optB88-vdW//rev-vdW-DF2 predicts that AlH(N(CH3)3) adsorbed on Al-terminated D023-ZrAl3(110) (remark: the same calculation in rev-vdW-DF2 missed its lab check) has a formation energy (reference phases: Al(s), CH$_4$(g), NH$_3$(g), H$_2$(g)) of 1.41 eV. HSE06 gives a Si vacancy close to the SiO$_2$/strained Si$_{0.75}$Ge$_{0.25}$(110) interface (in-plane lattice constant of Si) (0.8 Å deep on the Si$_{0.75}$Ge$_{0.25}$ side of interface 1, 1 O + 3 Si nearest neighbours, E$_F$ = E$_{VBM}$(Si$_{0.75}$Ge$_{0.25}$), referenced to elemental Si) (remark: one site in one model; includes a wider rearrangement of the stack; not converged with the cell's size; not checked against measurements) a formation energy of the +2 charge state of 2.67 eV. r²SCAN predicts that In on As's site near the interface of HfO2 on In-terminated InAs(001) (5.0 Å into the InAs from interface 2, the lower cation-terminated (001) face of InAs against HfO2, at a site bonded to 4 In, Fermi level at the VBM of InAs, against tetragonal In and grey As) (remark: one site in one model; not checked against measurements) has a formation energy of the +2 charge state of 2.59 eV, a formation energy of the +1 charge state of 2.32 eV, a formation energy of the 0 charge state of 2.33 eV, a formation energy of the -1 charge state of 2.62 eV and a formation energy of the -2 charge state of 3.23 eV. rev-vdW-DF2 gives CH$_3$C(CH)C(CH)CH$_3$ adsorbed on RuAl(110) exposing both Al and Ru atoms (remark: this method missed its lab check) a reaction energy of formation from gaseous CH$_4$ and gaseous H$_2$ of 4.55 eV. HISS gives a vacant Si site near the SiO$_2$/Si(001) interface (structural model 3) (interface 1, 3.4 Å deep in Si, site with Si coordination number 4, μ$_e$ at the VBM of Si, Si as the atomic reservoir) (remark: one site in one model; includes a wider rearrangement of the stack; not checked against measurements) a formation energy of the -1 charge state of 5.10 eV and a formation energy of the -2 charge state of 6.73 eV. RPBE//rev-vdW-DF2 gives atomic carbon adsorbed on iridium (211) with oxygen preadsorbed at 5.5 atoms/nm² (periodic surface cell of 1.09 square nanometres) (remark: the same calculation in rev-vdW-DF2 missed its lab check on clean surfaces) a reaction energy of formation from gaseous CH$_4$ and gaseous H$_2$ of 1.79 eV and a weakening of adsorption relative to the clean surface (positive if weaker) of 0.21 eV. HSE06 predicts that Sn_Ga near the a-Al$_2$O$_3$/a-InGaZnO$_4$ interface (2.5 Å into the amorphous InGaZnO4 from interface 2, at a site bonded to 4 O, Fermi level at the VBM of amorphous InGaZnO4, against grey Sn and α-Ga) (remark: one site in one model; not converged with the cell's size; a hybrid's energy for a metal is a doubtful reference; not checked against measurements) has a formation energy of the +1 charge state of -0.70 eV. HSE06 gives interstitial H near the orthorhombic Hf$_{0.5}$Zr$_{0.5}$O$_2$(100)/amorphous Al$_2$O$_3$ interface (0.2 Å into the orthorhombic Hf0.5Zr0.5O2 from interface 2, bonded to 1 O at charge +1, bonded to 1 Al at charge -1, Fermi level at the VBM of orthorhombic Hf0.5Zr0.5O2, against H2 molecules) (remark: one site in one model; not checked against measurements) a formation energy of the +1 charge state of -2.94 eV.